Task: estimate the r2SCAN molecular dynamics result for one impact of a neutral 50 eV Ar atom on pristine tungsten (110) surface (at normal incidence, aiming point 0.1 Å from the highest W atom, line of incidence 0.10 Å from surface W and 1.48 Å from W at a depth of 2.1 Å, substrate at 0 K, depths relative to the highest substrate atom, positive into the substrate) (remark: one trajectory, not a mean).
Answer: substrate kinetic energy Ek at 27.1 fs 23.68 eV, substrate kinetic energy Ek at 33.6 fs 23.41 eV, substrate kinetic energy Ek at 39.7 fs 19.04 eV, substrate kinetic energy Ek at 45.8 fs 14.79 eV, substrate kinetic energy Ek at 51.8 fs 13.40 eV and substrate kinetic energy Ek at 97.6 fs 9.85 eV